At the DFT (r2SCAN) level, Be4ZrC3(0001) [R-3m] shows a surface energy per unit area of 1.79 J/m². At the DFT (r2SCAN) level, Cs5KCd2O4(NO3)2 [P-1] shows a shear modulus of elasticity of 8 GPa and an E of 23 GPa.